Simulation summary

Br₈CdTl₆ (Fm3̄m) by r2SCAN+rVV10 -> energy of formation -0.93 eV/atom
Ca₅O₆Zn (C2/m) by r2SCAN+rVV10 -> energy of formation -2.96 eV/atom
Tl2ZrI6 (R-3) by r2SCAN+rVV10 -> energy of formation -0.93 eV/atom
S₁₀Ta₄Ti (C2/m) by r²SCAN -> energy of formation -1.25 eV/atom
Cu₂Hg₃S₄ (P2₁/c) by r²SCAN -> energy of formation -0.18 eV/atom
N₂Ti₃Zn (P6₃/mmc) by PBEsol -> energy of formation -1.40 eV/atom
AlBi₂BrS₄ (Pm) by r2SCAN+D4 -> energy of formation -0.68 eV/atom
Mn₄S₈Tl (R3̄m) by r²SCAN -> energy of formation -0.77 eV/atom
Hf₂Sb₃Te (Cm) by r²SCAN -> energy of formation -0.57 eV/atom
ZrCu3Si2 (C2/m) by r²SCAN -> energy of formation -0.40 eV/atom
TaMnPd6 (P4/mmm) by r²SCAN -> energy of formation -0.48 eV/atom
ClDyO₃Ti (C2/m) by HSE06 -> energy of formation -3.27 eV/atom
Ag₂S₃Si (P2₁/c) by r2SCAN+rVV10 -> energy of formation -0.46 eV/atom
NaO₄V₂ (Pmmn) by r2SCAN+U -> energy of formation -2.40 eV/atom
Mg2Ir5BeB2 (P4/mbm) by r²SCAN -> energy of formation -0.56 eV/atom
Os₅Pt (C2/m) by r²SCAN -> energy of formation 0.15 eV/atom